DFT results

formula  case  method  remark  transition level above valence band of amorphous InGaZnO4 (+1/0) [eV]
an O vacancy with 2 N in place of 2 O beside it near the interface of amorphous SiO2 on amorphous InGaZnO4 (model 2)  0.4 Å into the amorphous SiO2 from interface 1  r2SCAN meta-GGA  one site in one model; a nearby site is lower; a lower state of another sort isn't counted; includes a wider rearrangement of the stack; the same calculation in HSE06 missed its lab check  0.25